Computed values

With DFT-HSE06, we obtain for SrS₃ (P4̄2₁m, #113) a unit-cell edge length a of 6.736 Å, a lattice parameter c of 3.964 Å, a volumetric mass density of 3.394 g cm⁻³, a nearest-neighbor distance averaged over all atoms of 2.320 Å and a smallest interatomic separation of 2.060 Å.

Calculations on a (110)-oriented InGeI₃ surface (Cmcm, #63) (slab thickness = 16.5 Å) with DFT (LDA) (remark: doubtful: the cells may differ in a second way, such as a distortion that only some of them made, so their differences needn't come from the stated change) yield an electron affinity of 4.08 eV.